Calculated properties

compound, space group, case, method, result
SbY2, P4/nmm, "(100)-oriented surface, 11.0 Å thin film", DFT-LDA, density of states within about 0.2 eV of the Fermi energy 1.143 states/eV per atom
CuRhSnTi, F-43m, "(110)-oriented surface, 8.8 Å thin film", HSE06 hybrid DFT, computed Eg 0.00 eV
ordered Mg0.125Zn0.875S0.5Se0.5, P1, "neutral vacant zinc site (site 4 of 7), 32-atom supercell, referenced to the pure elements", DFT (PBEsol), formation energy 3.37 eV
Hf2S8SnTa, P3m1, -, HSE06+D3(BJ), density of states within about 0.4 eV of the Fermi energy 0.154 states/eV per atom